Computed values

## wurtzite ZnO with an oxygen vacancy at a 180° domain wall on the (112̄0) plane, armchair IDB, q = 0, 116 Å² of boundary per defect
r²SCAN+rVV10 results
remark: not checked against measurements
defect binding energy at the domain wall, where positive values favor binding: 0.097 eV
magnitude of the defect energy difference between the two domains: 0.000 eV